1. In2AuPd in Fm-3m, no. 225: TM DOS near EF (about ±0.2 eV) 0.246 states/eV per atom, average Fermi velocity 11.64 10⁵ m/s
2. Cr3N2, slab model of the (0001) surface, about 7 Å thick, with O for the outermost N: r²SCAN computed band-gap energy 0.00 eV